{"compound": "AlLaSn", "space_group": "I4/mmm", "method": "SevenNet-0 (machine-learned potential)", "remark": "without LO-TO splitting", "highest zone-center phonon frequency [cm⁻¹]": 230}
{"compound": "In4AlAs3Sb2", "space_group": "R3m", "system": "-0.75% biaxial strain in the (0001) plane", "method": "GGA-PBEsol", "volume [Å³ per atom]": 29.3}